DFT results

BiNa2Cs (Pmmn) (-1.5% uniaxial strain along [010], other dimensions held) was studied in r2SCAN (remark: without LO-TO splitting), where its ω_max(Γ) equals 186 cm^-1.
Within MACE-MPA-0+D3(BJ) (machine-learned potential), CuLi4NBr2 (Immm) is found to have a formation energy from the elements of -1.07 eV/atom.
Within PBEsol, AlGa4AsP4 (R3m) is found to have an elastic stiffness c13 of 39.81 GPa, an elastic stiffness c33 of 166.1 GPa, an elastic stiffness c44 of 43.51 GPa, a Poisson's ratio (Voigt–Reuss–Hill average) of 0.249, a theoretical Vickers hardness (Hv, empirical model) of 7.452 GPa and a polycrystalline longitudinal sound velocity of 6.038 km s⁻¹.
Within LDA, NaPt2S3 (R-3m) is found to have a theoretical E_gap of 0.88 eV.
Within WC, AlRuNb (P-6m2) is found to have a theoretical E_gap of 0.00 eV.
Within PBEsol, AlGa5As6 (P3m1) is found to have an atomic volume of 22.7 Å³/atom.
Within HISS, HfNbGaC (P-3m1) is found to have a theoretical E_gap of 0.00 eV.
CuAu2SbS4 (I-42m) was studied in r2SCAN, where its atomic volume equals 22.1 Å³/atom.
ordered GaP0.6As0.4 (I-4m2) was studied in PBEsol, where its G_Hill equals 49.00 GPa, its aggregate Young's modulus Y (VRH) equals 121.7 GPa, its elastic stiffness c11 equals 152.5 GPa, its elastic stiffness c12 equals 27.58 GPa and its elastic stiffness c13 equals 55.64 GPa.
Within r2SCAN, FeCoTe2 (P-3m1) is found to have a ρ of 8.937 g/cm³, an avg. NN distance rNN of 2.591 Å, an average distance from Co to its 8 nearest neighbors of 2.621 Å and an average distance from Fe to its 8 nearest neighbors of 2.608 Å.
Within HSE06+BSE, LuFCl2 (C2/c) (at 16 GPa) is found to have a n(589 nm) with excitonic effects of 2.075.
Ti2HfTe6 (P-31m) (-3% biaxial strain in the (0001) plane) was studied in r²SCAN+rVV10, where its average DOS within approximately ±0.2 eV of the Fermi level equals 0.413 states/eV per atom and its average in-plane stress (tensile positive) equals -2.823 GPa.